According to harmonic transition-state theory on rev-vdW-DF2, the reaction Mo((CH3)3CN)2Cl2* → Mo(CH3C(CH2)(CH3)N)((CH3)3CN)Cl2* + H* on Mo(110) precovered with 2.3 (CH3)3CN per nm² (1.75 nm² cell) (remark: this method missed its lab check on clean surfaces' barriers; may be too fast, as any rise to the separated fragments isn't counted) has a decadic logarithm of the reactive sticking coefficient at 300 °C in the absence of blocking by the layer of 0.0.